Simulation summary

formula & symmetry & system & functional & remark & formation energy [eV] \\
\hline
rutile TiO$_2$ & - & neutral Ti vacancy, 24-atom simulation cell, O-rich chemical potentials & r2SCAN meta-GGA & doubtful & 5.8 \\
ZnMg$_2$PAs & P3m1 & neutral Zn-on-P antisite defect, supercell size: 30 atoms, reference: pure elements & GGA-PBE & - & 3.1 \\
La$_3$Cs$_3$Si$_2$I$_4$ & Cc & neutral I vacancy (site 2 of 4), supercell size: 24 atoms, reference: pure elements & AM05 & doubtful: it includes the strain energy of another functional's geometry & 4.2 \\
BP & I$\bar{4}$m2 & neutral P-on-B antisite defect, +1.5% biaxial (001) strain, 32-atom supercell, B-rich conditions & GGA-PBE & - & 4.2 \\
aluminum oxide (Al$_2$O$_3$) & R3m & neutral Al vacancy (6-fold site), 35-atom simulation cell, Al-rich chemical potentials & PET-OMat-S+D3(BJ) (machine-learned potential) & - & 11.5 \\
titanium tungsten carbide (TiWC) & P3m1 & neutral interstitial W, supercell size: 27 atoms, reference: pure elements & GGA-PBE & - & 7.5 \\
PbB$_2$SnO$_6$ & R$\bar{3}$ & neutral Pb-on-Sn antisite defect, supercell size: 40 atoms, reference: pure elements & PET-OMat-S (machine-learned potential) & - & 2.6 \\
niobium germanide (Nb$_5$Ge$_3$) & Fmmm & neutral Ge vacancy (10-fold site), 32-atom simulation cell, Nb-rich chemical potentials & GGA-PBE & doubtful: it includes the strain energy of another functional's geometry & 2.7 \\